Simulation summary

trigonal Li$_{3}$LaSb$_{2}$ [P$\bar{3}$m1] / DFT-r2SCAN / calculated Kane energy of the transition across the least direct gap 1.77 eV